First-principles data

| formula | system | theory | remark | log10 of the net rate per site in s⁻¹, ignoring competing reactions (150 °C) | log10 of the net rate per site in s⁻¹, ignoring competing reactions (250 °C) | log10 of the net rate per site in s⁻¹, ignoring competing reactions (350 °C) | log10 of the net rate per site in s⁻¹, ignoring competing reactions (450 °C) |
|---|---|---|---|---|---|---|---|
| methyl-terminated amorphous SiO$_2$ with residual OH (2.8 Si-CH$_3$ and 1.4 OH per nm²), a model of SiOCH | reaction O-H* + TiBr4 → O-TiBr3* + HBr, in-plane cell area 1.45 nm², pressure of the gas 10 Pa | transition-state theory on r²SCAN+rVV10 | this method missed its lab check on sticking probabilities; one patch of a glass that a learned potential made; the slab may have a lower form | 0.3 | 0.1 | 0.0 | -0.1 |